First-principles data

With r2SCAN meta-GGA, we obtain for a (041) slab of ThMnB4 (No. 55) a surface energy of 2.05 J/m².
Calculations on Ba2PbHgO6 (C2/m) with r2SCAN meta-GGA yield a calculated density of 8.29 g/cm^3, a ΔE vs. competing phases of 136 meV/atom, a cohesive energy (E_coh) of 3.98 eV atom⁻¹ and a DOS at the Fermi level of 0.20 per eV per atom.
With r2SCAN meta-GGA, we obtain for TaCu3Po4 (No. 215) a modulus of rigidity (G) of 20 GPa and an elastic modulus (E) of 49 GPa.
Calculations on HfZrSb (No. 62) with r2SCAN meta-GGA yield a calculated density of 9.73 g/cm^3, a ΔE vs. competing phases of 1 meV/atom, a cohesive energy (E_coh) of 5.53 eV atom⁻¹ and a DOS at the Fermi level of 0.75 per eV per atom.
Calculations on CaCrP2O7 (No. 9) with PBEsol+U yield a high-frequency dielectric constant ε∞ of 3.09, a minimum optical vibrational frequency of 65 cm-1, a highest phonon frequency at Γ with the non-analytical term correction of 1213 cm-1 and a dielectric factor 1/ε∞ − 1/ε0 in the Fröhlich coupling of 0.227.
With r2SCAN meta-GGA, we obtain for MgGa2ZrN4 (No. 7) a formation energy per atom of -1.02 eV atom⁻¹.
Calculations on RaBa2SrCe3ThAs8 (C2/m) (temperature: 300) with Boltzmann equation in r2SCAN+rVV10 yield a mean κ_lat at room temperature obtained by solving the phonon Boltzmann equation with r2SCAN force constants of 4.39 W m⁻¹ K⁻¹, a lowest principal lattice thermal conductivity at room temperature from the phonon Boltzmann equation with r2SCAN force constants of 4.07 W m⁻¹ K⁻¹, a ratio of largest to smallest principal lattice thermal conductivity at room temperature from the phonon Boltzmann equation at the r²SCAN level of 1.19, a mean relative spectral width of the phonon modes at room temperature from Boltzmann transport theory at the r²SCAN level of 0.72 % and a r2SCAN BTE coherent share of κ_lat at room temperature of 3.27 %.
Calculations on GeSi2 (No. 141) with r2SCAN+rVV10 yield a calculated density of 3.43 g/cm^3 and a cohesive energy (E_coh) of 4.56 eV atom⁻¹.